| compound | space group | functional | elastic shear modulus [GPa] | elastic modulus [GPa] |
|---|---|---|---|---|
| ZrCuSiAs | P4/nmm | r2SCAN | 83 | 206 |